At the PET-OMAD-S+D3(BJ) (machine-learned potential) level, tetragonal Mg$_2$CdZnO$_4$ (I$\bar{4}$2m, #121) shows a lowest optical phonon at the zone centre (negative if imaginary) of 122.6 cm⁻¹, a mean lattice thermal conductivity at 300 K of 20.40 W/(m K), a lattice thermal conductivity across the c axis at 300 K of 23.00 W/(m K), a lattice thermal conductivity along the c axis at 300 K of 15.19 W/(m K) and a mean lattice thermal conductivity at 300 K with a single isotope of each element of 21.39 W/(m K).

At the r²SCAN+rVV10 level, monoclinic Ni$_2$GeO$_6$ (C2/m, #12) (at the lattice parameters of Pd$_2$GeO$_6$) shows a lowest optical phonon at the zone centre (negative if imaginary) of 143.6 cm⁻¹.

According to EAM (force field), cubic ZrPd$_3$ (Pm$\bar{3}$m, #221) has a lowest optical phonon at the zone centre (negative if imaginary) of 109.4 cm⁻¹.

At the r²SCAN level, monoclinic CsRb$_2$Ir$_3$S$_6$ (Cm, #8) (biaxially strained by +2% in the (001) plane) shows a lowest optical phonon at the zone centre (negative if imaginary) of 70.94 cm⁻¹.

According to PBEsol, tetragonal MgZn$_2$SSe$_2$ (I$\bar{4}$m2, #119) (biaxially strained by +1% in the (100) plane) has a lowest optical phonon at the zone centre (negative if imaginary) of 60.76 cm⁻¹, a mean lattice thermal conductivity at 300 K of 11.44 W/(m K), a lattice thermal conductivity across the c axis at 300 K of 13.23 W/(m K) and a mean lattice thermal conductivity at 300 K with a single isotope of each element of 11.93 W/(m K).

At the HSE06 level, cubic Nb$_6$RuAu (Pm$\bar{3}$, #200) shows a lowest optical phonon at the zone centre (negative if imaginary) of 102.3 cm⁻¹.

According to HISS, half-Heusler MgCuSb (F-43m) (on the lattice of MgRhSb) has a lowest optical phonon at the zone centre (negative if imaginary) of 169.6 cm⁻¹.

According to PET-OMat-S (machine-learned potential), YHfPt4Si2 (P-6m2) has a lowest optical phonon at the zone centre (negative if imaginary) of 67.78 cm⁻¹.